Within HSE06 ΔSCF on r2SCAN+rVV10 geometries, a C atom (bonded to 3 H and N; C-N 1.47 Å; one of 2 alike) of intact adsorbed Zr(NMe2)4 on F-terminated Si(100)-(2×1) (one F per dimer atom) (coverage 0.85 per nm²) (remark: not checked against measurements; at best metastable, as a reacted form is lower) is found to have a C 1s BE shift relative to the average over 8 C atoms with 3 H and one N neighbor in free Zr(NMe2)4 molecules of 0.67 eV.
Within r2SCAN on HSE06 geometries, W on Hf's site next to interstitial H in HfZrO4 in Pc (polar orthorhombic phase, Hf and Zr in alternate (001) planes, charge -1, spin 1, about C1 symmetry, nucleus: O with 1 W at 2.10 Å, 1 Hf at 2.14 Å and 1 Zr at 2.14 Å, 2.1 Å from the atom with the most spin) (remark: in a test radical the isotropic part was over 25% off the all-electron value) is found to have a ¹⁷O isotropic hyperfine coupling constant of -4.18 MHz and an anisotropic ¹⁷O hyperfine coupling constant b (A∥ = a + 2b) of -2.82 MHz.
A surface Ti atom (bonded to 5 O, and to O of the adsorbate; 1.3 Å below the adsorbate-free surface's top heavy atom; one of 2 alike) beside reacted hexafluoroacetylacetone (enol) (split into C5HF6O2 (on Ti) and H (on O)) on bare rutile TiO2(110) (coverage 0.87 per nm²) was studied in HSE06 ΔSCF on r2SCAN+rVV10 geometries (remark: its lab check passed, but had no case like this; other products may be lower; less sure, as electrons probably drifted into a level that the hole pulls down; less sure for a transition metal in a compound), where its Ti 2p3/2 CLS relative to the substrate component equals 0.26 eV.
Within r2SCAN+rVV10 on r2SCAN geometries, an extra Ag atom in amorphous TiO2 (mean over cells' lowest sites) (remark: not checked against measurements; a learned potential made the glass; charge or spin leaves the guest in some cells) is found to have a (2+/1+) level relative to the valence band maximum of 0.76 eV.